adsorbate-free cubic-phase TaN(100) with structural distortion, surface Ta atom (bonded to 5 N, and to F of the adsorbate; 0.5 Å below the adsorbate-free surface's top heavy atom) beside reacted HF (split into F (on Ta) and H (on Ta)), adsorbed at an areal density of 0.65/nm²
functional: RPBE ΔSCF on r2SCAN+rVV10 geometries
remark: its lab check passed, but had no case like this; the thin slab distorts; the surface is metastable, as it has a lower form; the slab is probably too thin, so it may be 0.4 eV off; its calibration, in a metal, may not carry over; other products may be lower
Ta 4f7/2 core-electron binding energy (CEBE) from E<sub>F</sub> on a scale anchored to one measured line: 24.16 eV